We ran r2SCAN on monoclinic GeO₆Si₂ [C2, #5] (-0.5% equibiaxial strain in (001)) and found that its strain energy Es is 0.346 meV/atom and its mean in-plane normal stress in the tension-positive convention is -0.407 GPa.
We ran r2SCAN on cuprite-type Ag₂O (+1.6% equibiaxial strain in (001)) and found that its strain energy Es is 0.124 meV/atom and its mean in-plane normal stress in the tension-positive convention is 0.077 GPa.